{"compound": "Tl2WO6", "space_group": "P321", "method": "r2SCAN", "sulfidation energy with H₂S [eV per H₂S]": -7.48}